DFT results

rev-vdW-DF2 predicts that dissociation of one N(CH₃)₂ ligand from adsorbed Al(N(CH₃)₂)3, giving Al(N(CH₃)₂)2* and N(CH₃)₂*, on Al-terminated RuAl(100) at an F precoverage of 11.2 nm⁻² (1.61 nm² cell) (remark: the barrier may be too high, as the path starts above the reactants' lowest state; the layer rearranges into a higher form than its reference, and a lower one may exist; the search may have missed a lower arrangement of the layer) has an Al-N separation at the saddle point for the dissociating bond of 2.84 Å, a modulus of the imaginary harmonic frequency of the transition structure on a rigid slab of 113 1/cm, a net Bader charge on the adsorbate in the activated complex of 0.79 e and an E_ZPE(TS) − E_ZPE(IS) of -0.16 eV.